{"formula": "PtNi2B", "sg": "Cmcm", "case": "neutral Pt-on-B antisite, 24-atom cell, from the pure elements", "xc": "PBEsol", "defect formation energy [eV]": 4.0}